Computed values

| Crystal | Space group | System | Method | Remark | Result |
|---|---|---|---|---|---|
| Na2PbNiO4 | P2/m | temperature: 300 | Boltzmann equation in the hybrid HSE06 | without scattering by spins | average κ_L at 300 K (HSE06, BTE) 5.31 W/m-K; κ_L along the lowest-κ direction at 300 K (HSE06, BTE) 3.33 W/m-K; highest-to-lowest directional ratio of lattice thermal conductivity κ_l at 300 K obtained by solving the BTE with HSE06 2.08 |
| Ag2Be6GaAlO10 | P-3m1 | - | r2SCAN | - | G 80 GPa; tensile modulus 213 GPa |
| Os7RhSi8 | R3 | - | r2SCAN | - | orientationally averaged coefficient of linear thermal expansion α_L at 300 K from fully quasiharmonic r²SCAN calculations 4.2 ppm/°C; absolute ratio of negative- to positive-Grüneisen mode contributions to thermal expansion at 300 K, calculated with r²SCAN 4 % |
| SnGe2N4 | R-3m | - | HSE06+D3 | - | computed VBM–CBM gap 3.06 eV |
| FeSi-type RuSi | P2_13 | - | strained cells' stresses (r2SCAN) | - | longitudinal elastic modulus (AMSET input) 374 GPa |
| Ca3IrN3 | Cmcm | - | r2SCAN, from the Fermi surface | - | mean free-carrier plasma frequency ω_pl 1.50 eV |
| Hg2In4Sn3(116) slab | I4/mmm | - | r2SCAN | - | surface energy σ 0.32 J m⁻² |
| CsCuO | I41/acd | temperature: 300 | Boltzmann equation in PET-MAD, on a structure that the potential relaxed and DFT didn't | - | coherence fraction κ_C/κ_L at 300 K (MLIP, BTE) 35.85 %; four-phonon scattering fraction for heat-carrying phonons at 300 K (BTE, MLIP) 18.7 %; MLIP-BTE mean free path Λ_50 at 50% thermal conductivity accumulation at 300 K 10.9 nm; κ_ph(300 K) along a from Boltzmann transport with a machine-learned force field 0.54 W/m-K; lattice thermal conductivity along the b axis at 300 K from the Boltzmann transport equation with a machine-learning potential 0.54 W/m-K; c-axis κ_lat at 300 K from Boltzmann transport with a machine-learned force field 0.75 W/m-K |